{"formula": "amorphous InGaZnO4", "case": "In atom (bonded to 5 O; to 6 O without the defect; 3.67 Å from the defect) at interstitial H (charge -1; as a hydroxyl; nearest metals Ga at 2.5 Å, Ga at 2.7 Å, In at 2.7 Å, Zn at 2.7 Å and Ga at 2.8 Å)", "xc": "HSE06 on r²SCAN geometries", "remark": "such values missed their lab check, which had only other elements; a learned potential made the glass; it may ionize in a larger cell; metals trap two of the electrons, and in HSE06 such forms are almost never as stable as charge +1; includes a lasting rearrangement of the glass", "nuclear quadrupole interaction constant C_Q(¹¹⁵In) [MHz]": 330}